Calculations on a neutral missing silicon atom (v_{Si}) (next to 4 Ge) in Si4CGe3 [P-4m2] (64 atoms/cell) with GFN1-xTB (tight binding) yield a mean density of states in a window of roughly ±0.4 eV centred on EF of 0.209 states/eV per atom.

Calculations on a neutral missing gold atom (v_{Au}) (next to 2 Au, 4 Mg and 6 Pd) in Au5Pd5Mg2 [C2/m] (36 atoms/cell) with r2SCAN+SOC yield a mean density of states in a window of roughly ±0.4 eV centred on EF of 0.375 states/eV per atom.

With optPBE-vdW, we obtain for NiRh2Pd2 [Cm] a mean density of states in a window of roughly ±0.4 eV centred on EF of 1.739 states/eV per atom, a spin polarization P close to the Fermi level of -7.86 % and a largest on-site spin moment of 0.548 Bohr magnetons.

With HSE06, we obtain for La2GaSi3 [Fmmm] a mean density of states in a window of roughly ±0.4 eV centred on EF of 0.503 states/eV per atom.

With MGGAC, we obtain for AgTi4C3 [P6_3/mmc] a mean density of states in a window of roughly ±0.4 eV centred on EF of 0.422 states/eV per atom.

With HSE06, we obtain for a neutral missing zinc atom (v_{Zn}) in Ga4Zn4Y3 [C2/m] (33 atoms/cell) a mean density of states in a window of roughly ±0.4 eV centred on EF of 0.284 states/eV per atom.

Calculations on bromine incorporated on the copper sublattice (Br_{Cu}) in rhombohedral perovskite CuLaO3 (substituted fraction x = 1/8) with PBEsol yield a mean density of states in a window of roughly ±0.4 eV centred on EF of 0.234 states/eV per atom.

With HSE06, we obtain for neutral antisite yttrium on the gold sublattice (Y_{Au}) in AuRh3Y2 [R-3m] (24 atoms/cell) a mean density of states in a window of roughly ±0.4 eV centred on EF of 0.565 states/eV per atom.

Calculations on neutral antisite germanium on the indium sublattice (Ge_{In}) in NiInGe [F-43m] (24 atoms/cell) with r2SCAN yield a mean density of states in a window of roughly ±0.4 eV centred on EF of 0.365 states/eV per atom.

With HSE06, we obtain for Co substituting for Fe in RbFe2Te3 [C2221] (1 in 8) (remark: doubtful: the cells may differ in a second way, such as a distortion that only some of them made, so their differences needn't come from the stated change) a mean density of states in a window of roughly ±0.4 eV centred on EF of 0.009 states/eV per atom.

With PBEsol, we obtain for neutral antisite silicon on the silver sublattice (Si_{Ag}) (site 2 of 4) in Al8Ag4CaSi [P4mm] (28 atoms/cell) a mean density of states in a window of roughly ±0.4 eV centred on EF of 0.298 states/eV per atom.

With PBEsol, we obtain for Cu2AuI2Br2 [Cmm2] a mean density of states in a window of roughly ±0.4 eV centred on EF of 0.739 states/eV per atom.